First-principles data

AsCV3 [Cmcm] (compare: mixture) was studied in PBEsol against the same mixture relaxed again, where its energy in PBEsol above the mixture of its competing phases equals -21 meV per atom.
Hf3SiC2 [P63/mmc] (compare: mixture) was studied in PBEsol against the same mixture relaxed again, where its energy in PBEsol above the mixture of its competing phases equals 37 meV per atom.